Simulation summary

Compound, Case, Method, Remark, "Solute trapping energy at the most stable trap site relative to an interstitial site in bulk Mo, negative if trapped [eV]"
O at the Mo Σ3 (112) symmetric tilt GB with [11̄0] tilt axis (bcc), one solute per 0.73 nm² of boundary area, RPBE, the same calculation in r2SCAN missed its lab check, -1.38